Calculations on ordered SrHf0.75Ti0.25O3 in P-1, no. 2 with DFT (r2SCAN) yield an elastic constant (C24) of -1.4 GPa, an elastic constant (C25) of 0.1 GPa, an elastic constant (C26) of 0.5 GPa, an elastic constant (C34) of 1.1 GPa, an elastic constant (C35) of -7.2 GPa and an elastic constant (C36) of 4.5 GPa.

With r²SCAN+rVV10, we obtain for KNa2TaS4 in Pmn21 an electrons per atom (filled shells, K 3p) of 6.0, a band centre from the valence band top (filled shells, K 3p) of -12.68 eV, an electrons per atom (filled shells, Ta 5d) of 3.6, an electrons per atom (filled shells, S 3p) of 4.9 and a band centre from the valence band top (filled shells, S 3p) of -1.51 eV.